First-principles data

[r2SCAN] HfTiSn2 (P4/mmm, No. 123): c-axis resistivity–mean free path product = 16.17 10⁻¹⁶ Ω m²
[r2SCAN] LaGaGe (P6/mmm): c-axis resistivity–mean free path product = 34.95 10⁻¹⁶ Ω m²
[r2SCAN] Nb3Zn2 (I4/mmm, No. 139), on the lattice of Nb3Au2: c-axis resistivity–mean free path product = 13.30 10⁻¹⁶ Ω m²
[PBEsol] Cu2In2Sn (P-3m1, No. 164): c-axis resistivity–mean free path product = 9.626 10⁻¹⁶ Ω m²
[r2SCAN] Hf3RuIn2 (P4/mmm, No. 123): c-axis resistivity–mean free path product = 20.57 10⁻¹⁶ Ω m²
[r2SCAN] V2WTa2 (R-3m): c-axis resistivity–mean free path product = 5.593 10⁻¹⁶ Ω m²
[PBEsol] AgAuSn4 (P4/mmm, No. 123): c-axis resistivity–mean free path product = 9.063 10⁻¹⁶ Ω m²
[r2SCAN] Ba2SrCd2 (P-3m1, No. 164), on the lattice of Ba2SrIn2: c-axis resistivity–mean free path product = 18.56 10⁻¹⁶ Ω m²
[r2SCAN] SrW2Si2C (P4/mmm): c-axis resistivity–mean free path product = 38.08 10⁻¹⁶ Ω m²
[r2SCAN] LaSi2 (P6_3mc, No. 186): c-axis resistivity–mean free path product = 22.05 10⁻¹⁶ Ω m²
[PBEsol] Pd2AuInSn (P3m1, No. 156): c-axis resistivity–mean free path product = 15.86 10⁻¹⁶ Ω m²
[PBEsol] Ga2NAs (R3m, No. 160), at 6 GPa (remark: doubtful: two programs disagree under PBEsol): c-axis resistivity–mean free path product = 77.61 10⁻¹⁶ Ω m²